Calculated properties

HSE06 gives Mo$_3$W$_4$As$_{14}$Te$_{14}$ in P3 a theoretical bandgap of 1.18 eV.
HSE06 gives MgGa14TcN16 in Cm a theoretical bandgap of 1.75 eV.